1. melt-quenched amorphous InGaZnO₄ (quench rate 270 K/ps), O atom (bonded to 1 In, 1 Ga and 1 Zn; 2.79 Å from the defect) at an O vacancy with one H 3.6 Å away (charge -1; as H on metal; the missing O was bonded to 2 In and 1 Ga; the metals nearest to the vacant site are Zn at 1.5 Å, In at 1.9 Å, Zn at 2.1 Å, Zn at 2.6 Å and Ga at 3.0 Å): r2SCAN (remark: not checked against measurements; a learned potential made the glass; metals trap two of the electrons, and in HSE06 such forms are almost never as stable as charge +1; includes a lasting rearrangement of the glass; without the cell's charged background, about 0.2 eV higher per unit of positive charge; with the core hole its sign may differ) O 1s XPS binding energy shift (initial-state approximation) referenced to the mean of all O sites in the defect-free film 0.03 eV, initial-state contribution to the O 1s binding energy shift, referenced to the same atom with no defect present 0.41 eV
2. a-GaZnO (Ga:Zn = 1:2), O atom (bonded to 4 Zn; 3.81 Å from the defect) at interstitial H (charge +1; as a hydroxyl; nearest metals Zn at 2.3 Å, Zn at 2.5 Å, Ga at 2.6 Å, Zn at 2.8 Å and Zn at 2.9 Å): r2SCAN (remark: not checked against measurements; a learned potential made the glass; without the cell's charged background, about 0.2 eV higher per unit of positive charge; with the core hole its sign may differ) O 1s XPS binding energy shift (initial-state approximation) referenced to the mean of all O sites in the defect-free film 0.01 eV, initial-state contribution to the O 1s binding energy shift, referenced to the same atom with no defect present 0.11 eV
3. In-Ga-Zn oxide (amorphous, 2:3:1 metal atomic ratio), O atom (bonded to 1 In and 2 Ga; 3.84 Å from the defect) at an O vacancy (charge 0; the missing O was bonded to 3 In; nearest metals In at 1.4 Å, In at 2.1 Å, In at 2.2 Å, Ga at 3.1 Å and Zn at 3.3 Å): r2SCAN (remark: not checked against measurements; a learned potential made the glass; with the core hole its sign may differ) O 1s XPS binding energy shift (initial-state approximation) referenced to the mean of all O sites in the defect-free film 0.33 eV, initial-state contribution to the O 1s binding energy shift, referenced to the same atom with no defect present 0.07 eV
4. a-InZnO (In:Zn = 5:1), O atom (bonded to 2 In and 1 Zn; 3.59 Å from the defect) at an O vacancy holding two H (charge +2; as one H on metal and a hydroxyl; the missing O was bonded to 3 In; nearest metals In at 2.0 Å, In at 2.3 Å, In at 2.7 Å, Zn at 2.8 Å and In at 3.5 Å): r2SCAN (remark: not checked against measurements; a learned potential made the glass; without the cell's charged background, about 0.2 eV higher per unit of positive charge; with the core hole its sign may differ) O 1s XPS binding energy shift (initial-state approximation) referenced to the mean of all O sites in the defect-free film 0.16 eV, initial-state contribution to the O 1s binding energy shift, referenced to the same atom with no defect present -0.12 eV
5. a-InGaO (In:Ga = 2:1), O atom (bonded to 1 In and 2 Ga; to 2 In and 2 Ga without the defect; 3.47 Å from the defect) at interstitial H (charge -1; as a hydroxyl; nearest metals In at 2.4 Å, In at 2.5 Å, In at 2.5 Å, In at 2.9 Å and Ga at 3.2 Å): r2SCAN (remark: not checked against measurements; a learned potential made the glass; it may ionize in a larger cell; metals trap two of the electrons, and in HSE06 such forms are almost never as stable as charge +1; includes a lasting rearrangement of the glass; without the cell's charged background, about 0.2 eV higher per unit of positive charge; with the core hole its sign may differ) O 1s XPS binding energy shift (initial-state approximation) referenced to the mean of all O sites in the defect-free film 0.08 eV, initial-state contribution to the O 1s binding energy shift, referenced to the same atom with no defect present 0.10 eV
6. a-InZnO (In:Zn = 2:1), O atom (bonded to 2 In and 2 Zn; 2.97 Å from the defect) at interstitial H (charge -1; as H on metal; nearest metals In at 1.8 Å, Zn at 2.2 Å, Zn at 2.5 Å, In at 2.7 Å and In at 3.0 Å): r2SCAN (remark: not checked against measurements; a learned potential made the glass; usually not the lowest form at this charge; includes a lasting rearrangement of the glass; without the cell's charged background, about 0.2 eV higher per unit of positive charge; with the core hole its sign may differ) O 1s XPS binding energy shift (initial-state approximation) referenced to the mean of all O sites in the defect-free film -0.19 eV, initial-state contribution to the O 1s binding energy shift, referenced to the same atom with no defect present -0.06 eV
7. a-InGaO (In:Ga = 1:5), O atom (bonded to 1 In and 2 Ga; 2.83 Å from the defect) at interstitial H (charge -1; as H on metal; nearest metals Ga at 1.5 Å, Ga at 2.7 Å, Ga at 2.9 Å, In at 3.2 Å and Ga at 3.3 Å): r2SCAN (remark: not checked against measurements; a learned potential made the glass; usually not the lowest form at this charge; includes a lasting rearrangement of the glass; without the cell's charged background, about 0.2 eV higher per unit of positive charge; with the core hole its sign may differ) O 1s XPS binding energy shift (initial-state approximation) referenced to the mean of all O sites in the defect-free film -0.05 eV, initial-state contribution to the O 1s binding energy shift, referenced to the same atom with no defect present 0.03 eV
8. amorphous Ga2O3, O atom (bonded to 3 Ga; 2.74 Å from the defect) at an O vacancy (charge 0; the missing O was bonded to 3 Ga; nearest metals Ga at 1.4 Å, Ga at 1.5 Å, Ga at 2.8 Å, Ga at 3.2 Å and Ga at 3.3 Å): r2SCAN (remark: not checked against measurements; a learned potential made the glass; with the core hole its sign may differ) O 1s XPS binding energy shift (initial-state approximation) referenced to the mean of all O sites in the defect-free film -0.13 eV, initial-state contribution to the O 1s binding energy shift, referenced to the same atom with no defect present 0.07 eV
9. amorphous Ga-Zn oxide (Ga:Zn = 2:1), O atom (bonded to 2 Ga and 1 Zn; to 2 Ga and 2 Zn without the defect; 2.90 Å from the defect) at an O vacancy (charge 0; the missing O was bonded to 3 Ga; nearest metals Ga at 1.6 Å, Ga at 1.7 Å, Zn at 3.4 Å, Zn at 3.4 Å and Ga at 3.5 Å): r2SCAN (remark: not checked against measurements; a learned potential made the glass; includes a lasting rearrangement of the glass; with the core hole its sign may differ) O 1s XPS binding energy shift (initial-state approximation) referenced to the mean of all O sites in the defect-free film -0.06 eV, initial-state contribution to the O 1s binding energy shift, referenced to the same atom with no defect present 0.01 eV
10. In-Ga-Zn oxide (amorphous, 3:1:1 metal atomic ratio), O atom (bonded to 4 In; 3.20 Å from the defect) at an O vacancy (charge 0; the missing O was bonded to 4 In; nearest metals In at 1.8 Å, In at 2.1 Å, In at 2.4 Å, In at 2.6 Å and In at 3.8 Å): r2SCAN (remark: not checked against measurements; a learned potential made the glass; with the core hole its sign may differ) O 1s XPS binding energy shift (initial-state approximation) referenced to the mean of all O sites in the defect-free film -0.22 eV, initial-state contribution to the O 1s binding energy shift, referenced to the same atom with no defect present -0.11 eV
11. In-Ga-Zn oxide (amorphous, 1:3:6 metal atomic ratio), O atom (of a hydroxyl; neighbours Ga at 1.92 Å (which has 4 O), Zn at 2.05 Å (4 O), Zn at 2.16 Å (4 O); H at 1.005 Å; 1.01 Å from the defect) at an O vacancy holding two H (charge +2; as one H on metal and a hydroxyl; the missing O was bonded to 4 Zn; nearest metals Zn at 1.8 Å, Zn at 2.1 Å, Zn at 2.7 Å, Zn at 2.9 Å and Ga at 3.5 Å): r2SCAN (remark: not checked against measurements; a learned potential made the glass; without the cell's charged background, about 0.2 eV higher per unit of positive charge; with the core hole its sign may differ) O 1s XPS binding energy shift (initial-state approximation) referenced to the mean of all O sites in the defect-free film 1.46 eV, initial-state contribution to the O 1s binding energy shift, referenced to the same atom with no defect present 1.92 eV
12. In-Ga-Zn oxide (amorphous, 1:4:1 metal atomic ratio), O atom (bonded to 1 In and 2 Ga; 2.91 Å from the defect) at an O vacancy holding one H (charge -1; as H on metal; the missing O was bonded to 1 In, 2 Ga and 1 Zn; nearest metals Zn at 2.1 Å, In at 2.2 Å, Ga at 2.2 Å, Ga at 2.8 Å and Zn at 3.1 Å): r2SCAN (remark: not checked against measurements; a learned potential made the glass; it may ionize in a larger cell; metals trap two of the electrons, and in HSE06 such forms are almost never as stable as charge +1; without the cell's charged background, about 0.2 eV higher per unit of positive charge; with the core hole its sign may differ) O 1s XPS binding energy shift (initial-state approximation) referenced to the mean of all O sites in the defect-free film 0.17 eV, initial-state contribution to the O 1s binding energy shift, referenced to the same atom with no defect present 0.25 eV